Computed values

Ti3VO8 (C2/m), +3% uniaxial strain along [010] by r2SCAN meta-GGA -> net moment 0.08 μB per atom